Computed values

* Hf$_3$Fe$_2$Co in P4/mmm, tetragonal: r2SCAN resistivity times mean free path along worst axis 18.1 ×10⁻¹⁶ Ω m²